Computed values

crystal  case  theory  result
gaseous TiCl4(NH3)  name: amminetetrachlorotitanium  ωB97X-D3(BJ)  q_Hirshfeld(Ti) 0.39 e; least positive chlorine partial atomic charge (Hirshfeld) -0.16 e; highest Hirshfeld charge on any Cl atom -0.15 e; q_Hirshfeld(NH3) 0.25 e
Si  In–Fe defect pair (In_Si–Fe_i), charge 0, spin 3/2, about C2v symmetry, nucleus: In with 4 Si at 2.51 to 2.62 Å and 1 Fe at 2.74 Å, part of the defect, 2.74 Å from the atom with the most spin  PBEsol on HSE06 geometries  Voronoi spin population of the atom 0.080 electrons